First-principles data

PBEsol on HSE06 geometries gives the N_{Ga} defect in hexagonal GaN (charge +1, spin 1/2, about C3v symmetry, nucleus: Ga with 4 N at 1.87 to 1.96 Å, 3.51 Å from the atom with the most spin, mean of 3 alike) (remark: the isotropic part lacks core polarization) an isotropic ⁶⁹Ga hyperfine coupling a of -20.5 MHz and an axial ⁶⁹Ga hyperfine coupling b (A∥ = a + 2b) of -1.32 MHz.